DFT results

formula & case & theory & result \\
\hline
gas-phase reaction Ca(OiPr)2 → Ca(OiPr) + OiPr & - & PBE0-D3(BJ) & Ca-O distance to the leaving ligand in the reactant 2.025 Å; total Wiberg-Mayer bond order to the leaving ligand 0.35; relaxed force constant of the bond that breaks 234 N/m; Bader charge on the leaving ligand in the reactant -0.82 e; electronic dissociation energy to unrelaxed fragments 396 kJ/mol \\
gas-phase reaction Ca(acac)2 → Ca(acac) + acac & acac: acetylacetonato & PBE0-D3(BJ) & Ca-O distance to the leaving ligand in the reactant 2.220 Å; total Wiberg-Mayer bond order to the leaving ligand 0.33; Bader charge on the leaving ligand in the reactant -0.83 e; electronic dissociation energy to unrelaxed fragments 566 kJ/mol \\